Computed values

With PBEsol, we obtain for Si: silicon with 1 As and 1 B added, and 3 Si removed, structure 9d86e5 a relative energy (starting structure = 0) of -0.30 eV.